Computed values

Ti<sub>2</sub>Rh(0 0 1) in I4/mmm, no. 139, film thickness 4.8 Å | r2SCAN+D3(BJ)-ATM | surface energy 2.99 J/m2
Sc<sub>3</sub>Ni<sub>7</sub>P<sub>4</sub> in C2/m, no. 12, neutral Ni vacancy (site 4 of 4), relative to the pure elements, supercell of 28 atoms | r2SCAN+rVV10 | formation energy 1.33 eV
Sc<sub>5</sub>AuAl<sub>4</sub>(1 1 0) in P4/mmm, no. 123, film thickness 9.5 Å | DFT (r2SCAN) | work function 3.60 eV
Ta<sub>3</sub>W<sub>3</sub>Mo in Cm, no. 8, Nb replacing W (site 1 of 3), on 1 of 12 sublattice sites | DFT (r2SCAN) | substitution energy 0.03 eV
C11b Cr<sub>2</sub>Al in I4/mmm, no. 139, Hf replacing Cr, on 1 of 18 sublattice sites | DFT (r2SCAN) | lattice constant a 2.977 Å | lattice constant c 8.656 Å | mean distance from the doped site to its 4 nearest neighbours 2.537 Å | change in volume per atom 3.522 %
Mo2CoNi2Si4 in P-3m1 | SG4 | density of states within about 0.2 eV of the Fermi level 0.940 states/eV per atom
CaYPt<sub>4</sub>Sn<sub>2</sub> in P-6m2, no. 187 | AM05 | density of states within about 0.4 eV of the Fermi level 0.489 states/eV per atom
Rh<sub>3</sub>Sn(10-10) in P6<sub>3</sub>/mmc, no. 194, film thickness 4.8 Å | r2SCAN+SOC | density of states within about 0.2 eV of the Fermi level 1.115 states/eV per atom
Mg<sub>4</sub>Au<sub>6</sub>InHg in P2/m, no. 10 | DFT (r2SCAN) | bulk modulus 95 GPa
PtTeSe<sub>4</sub>, neutral Se vacancy (next to 2 Pt and 1 Te) in a sheet, relative to the pure elements, supercell of 36 atoms | DFT (r2SCAN) | formation energy 1.27 eV
HfNb2WN4 in P-6m2 | HSEsol | density of states within about 0.2 eV of the Fermi level 0.301 states/eV per atom
Ir<sub>2</sub>Co<sub>3</sub>Ag(11-20) in P3m1, no. 156, film thickness 8.0 Å | DFT (r2SCAN) | density of states within about 0.2 eV of the Fermi level 0.699 states/eV per atom | spin polarisation near the Fermi level -42.32 % | largest spin moment on one atom 2.216 μB
Co<sub>2</sub>AuS<sub>4</sub> in I4<sub>1</sub>/amd, no. 141, neutral S vacancy, relative to the pure elements, supercell of 28 atoms | SevenNet-l3i5 (machine-learned potential) | formation energy 1.55 eV
Ba<sub>2</sub>ZnIn, (110) surface slab, thickness ~14 Å, Y replacing the outermost Ba atoms | DFT (r2SCAN) (remark: doubtful) | density of states within about 0.2 eV of the Fermi level 0.580 states/eV per atom
Ta<sub>8</sub>RuAlC<sub>6</sub> in P-6m2, no. 187 | PBEsol+DMFT | largest lasting moment of a d shell in the paramagnet 0.092 μB | largest instantaneous moment of a d shell 1.542 μB
Na<sub>2</sub>AgI<sub>3</sub> in C2/m, no. 12 | DFT (r2SCAN) | calculated band gap 2.78 eV
Ti7Rh in Immm, (100) surface, 7.7 Å film | DFT-PBEsol | work function 3.53 eV
IrRh<sub>3</sub> in I4/mmm, no. 139 | PET-MAD-S 1.6 (machine-learned potential) | formation energy -0.01 eV/atom
Hf<sub>4</sub>Fe<sub>2</sub>PdPtSb<sub>4</sub> in I-4, no. 82 | vdW-DF3-opt2 | volume 19.8 Å³/atom
Ti<sub>2</sub>Si<sub>3</sub>C<sub>5</sub> in I-4m2, no. 119 | DFT (r2SCAN) | calculated widest gap near the Fermi level 0.530 eV | calculated gap between filled and empty levels 0.530 eV
ordered AlP<sub>0.5</sub>As<sub>0.5</sub>(11-20) in P-6m2, no. 187, film thickness 7.3 Å | hybrid DFT (HSE06) (remark: doubtful: this k-mesh is coarse for a metal) | work function 5.90 eV
Rb2Au2SeTe in Amm2, (010) surface, 14.0 Å film | DFT (LDA) (remark: doubtful: the cells may differ in a second way, such as a distortion that only some of them made, so their differences needn't come from the stated change) | calculated band gap 1.55 eV
Pt2Cu3 in P42/m, (110) surface, 8.2 Å film | DFT-PBEsol | surface energy 2.20 J/m2
BaCuSeF(1 0 0) in P4/nmm, no. 129, film thickness 4.2 Å | DFT (LDA) (remark: doubtful: it includes the strain energy of another functional's geometry) | surface energy 0.71 J/m2